Crystal & Symmetry & Method & Remark & Energy of mixing from ScSeCl and ScTeCl in the Pmmn structure [meV/atom] \\
\hline
Sc4Te3SeCl4 & Fmm2, orthorhombic & SG4 & doubtful: it includes the strain energy of another functional's geometry & 8.615 \\